IrAl5 (Pmmm), +2.4% biaxial strain in the (010) plane; DFT-HSE06 (remark: without LO-TO splitting); ω_max(Γ) 397 1/cm
monoclinic ordered Sc0.5Ga0.5N (#10); DFT-PBEsol; average volume per atom 10.3 Å³/atom